First-principles data

Crystal & Space group & Case & Functional & Remark & Result \\
\hline
amorphous HfO2 with 6.7 F per nm² & - & reaction Hf* + 4 F* + 3 SiH4(g) → Hf vacancy + HfH3F(g) + 3 SiH3F(g) at a top Hf atom (originally bonded to 5 F and 1 O), 1.19 nm² cell & rev-vdW-DF2//r²SCAN+rVV10 & r2SCAN+rVV10 missed its lab check on which materials etch; one patch of a glass that a learned potential made; the surface is metastable, as it has a lower form & overall reaction energy per atom removed 6.93 eV \\
Hf(NMe2)4 adsorbed on bare RuO2(110) & - & molecularly adsorbed at 0.85 per nm² & rev-vdW-DF2 & the same calculation in r2SCAN+rVV10 missed its lab check; partly dissociated, with a bond stretched by over 18%; at best metastable, as a reacted form is lower in r2SCAN+rVV10 & adsorption energy (negative if bound) -4.12 eV \\
elemental ruthenium & P6$_3$/mmc & Cu_Ru at a basal <a>-type edge dislocation, b = 1/3⟨11-20⟩, line direction ⟨1-100⟩, slip plane (0001), one defect per 9.3 Å of dislocation line & r²SCAN on PBEsol geometries & this method missed its lab check in other metals & binding energy to the dislocation (positive if they attract) 0.91 eV \\
solid Mo(C5H4tBu)2Cl2 & - & molecular crystal, space group P21 & r²SCAN-D4//rev-vdW-DF2 & the same calculation in rev-vdW-DF2 missed its lab check on differences between like compounds; melting and decomposition are ignored; this method overstates metal-organics' vapor pressures, on average over tenfold & log10 of the vapor pressure in Pa (25 °C) -7.6; log10 of the vapor pressure in Pa (225 °C) 2.2; log10 of the vapor pressure in Pa (275 °C) 3.5; log10 of the vapor pressure in Pa (325 °C) 4.6; sublimation temperature at a vapor pressure of 1 Torr 497 K \\
H-passivated AlN(0001) (2×2) surface with N adatoms & - & reaction Mg(C5H5)2(g) + H* → MgC5H5* + C5H6(g) (exchange with a surface group; the molecule's C atom bonds to the surface group's H atom, and the rest of the molecule stays on the surface) at a surface N adatom, A = 1.00 nm² per surface cell & r²SCAN+rVV10 & - & zero-point correction to the reaction energy (from the separated reactants to the separated products) -0.03 eV \\
wurtzite AlN with Ca on 16.7% of the cation sites and Si on 16.7% of the cation sites & - & (0001) film at +3% biaxial strain, one quasi-random Al32Ca8Si8N48 cell & DFT-PBEsol & the same calculation in r2SCAN+rVV10 missed its lab check & electromechanical coupling kt² 12.9 % \\
bare Pnma-NiSi(010) (shortest cell edge along b) & - & C atom (in C3H9Si; bonded to 3 H and Si; one of 3 alike) of reacted SiMe3F (split into C3H9Si (on Si) and F (on Si)), θ = 0.89 nm⁻² & PBEsol ΔSCF on r²SCAN+rVV10 geometries & not checked against measurements; the thin slab distorts; the surface is metastable, as it has a lower form; other products may be lower & core-level C 1s binding-energy shift (relative to C bonded to 3 H and Si in gaseous SiMe3F, after adding the adsorbate-free surface's work function) -1.80 eV \\
elemental silicon & - & interstitial O complexed with interstitial H, charge 0, spin 1/2, about Cs symmetry, nucleus: Si with 4 Si at 2.35 to 2.36 Å, 3.51 Å from the atom with the most spin, mean of 2 alike & r²SCAN on HSE06 geometries & this charge is never the stable one; probably depends on the cell's size & net spin on the atom (in its Voronoi cell) 0.019 electrons \\